Calculated properties

Within DFT (r2SCAN), Ba2 Cd1 Pb7 [P-4m2, No. 115] is found to have a heat of formation of -0.35 eV per atom.

Within DFT (PBEsol), Ag2 Al8 Ni2 Ru1 W3 [Fmmm, No. 69] is found to have a heat of formation of -0.17 eV per atom.

Ba1 Hg1 In1 [P6_3/mmc, No. 194] was studied in hybrid DFT (HSE06) (remark: doubtful: it includes the strain energy of another functional's geometry), where its heat of formation equals -0.53 eV per atom.

Within hybrid DFT (HSE06), Li1 Rh1 Se2 [P-3m1, No. 164] is found to have a heat of formation of -0.96 eV per atom.

MnCu2Ga [P4/mmm] was studied in DFT (r2SCAN) (remark: doubtful: it includes the strain energy of another functional's geometry), where its heat of formation equals -0.12 eV per atom.

AuCu7 [Fm-3m] was studied in DFT (r2SCAN), where its heat of formation equals 0.00 eV per atom.

HfSe2 [Pa-3] was studied in rev-vdW-DF2, where its heat of formation equals -1.05 eV per atom.

CaC4O4 [I41/amd] was studied in DFT (PBEsol), where its heat of formation equals -1.17 eV per atom.

Within DFT (r2SCAN), Al4 Cu4 S1 Se7 [Imm2, No. 44] is found to have a heat of formation of -0.77 eV per atom.

Hf3Sn3S2Se10 [Cm] was studied in rev-vdW-DF2, where its heat of formation equals -0.83 eV per atom.

Within PET-OMat-S (machine-learned potential), Cu2 S5 Y2 [P4_2/m, No. 84] is found to have a heat of formation of -1.12 eV per atom.

Within AM05, Ag1 As2 Au1 Ca2 [P-6m2, No. 187] (remark: doubtful: it includes the strain energy of another functional's geometry) is found to have a heat of formation of -0.80 eV per atom.

Cs1 P1 Sr1 [P4/nmm, No. 129] was studied in DFT (r2SCAN), where its heat of formation equals -0.91 eV per atom.

Within DFT (r2SCAN), Cd5Hg3S8 [P3m1] (P3m1 order with 25% unlike pairs) is found to have a heat of formation of -0.57 eV per atom.

Pb2ZnSn3S6 [C2/m] was studied in DFT (r2SCAN) (remark: doubtful: it includes the strain energy of another functional's geometry), where its heat of formation equals -0.53 eV per atom.

F6 Fe1 Rb1 [R-3m, No. 166] was studied in hybrid DFT (HSE06), where its heat of formation equals -2.10 eV per atom.

Fe2 Se3 [R-3, No. 148] was studied in PET-OMat-S (machine-learned potential), where its heat of formation equals -0.21 eV per atom.

Within r2SCAN+rVV10, Hf1 O6 Sr2 Zr1 [Fm-3m, No. 225] is found to have a heat of formation of -3.72 eV per atom.

Within HSE06+D3(BJ), C32H26P2O4 [P-1, No. 2] is found to have a heat of formation of -0.13 eV per atom.

Within SevenNet-l3i5 (machine-learned potential), Ag5 Al1 Ni1 Ru1 [Pmm2, No. 25] is found to have a heat of formation of 0.17 eV per atom.

RuPt4NiGe4 [Amm2] was studied in DFT (r2SCAN), where its heat of formation equals -0.34 eV per atom.

Ag1 Al8 Co1 Ni4 [P2/m, No. 10] was studied in MACE-MPA-0 (machine-learned potential), where its heat of formation equals -0.48 eV per atom.

Ge2 In1 Sc1 Te5 [P3m1, No. 156] was studied in r2SCAN+rVV10, where its heat of formation equals -0.49 eV per atom.

Within r2SCAN+rVV10, Hf1 Se2 Te2 Zr1 [P-3m1, No. 164] is found to have a heat of formation of -1.28 eV per atom.